the gas-phase dissociative ionization e⁻ + Ti(MeCp)Br3 → TiBr3⁺ + MeCp + 2 e⁻ / ωB97M-V//ωB97X-D3(BJ) (remark: not checked against measurements) / minimum energy thermochemically required for the reaction at 0 K 11.97 eV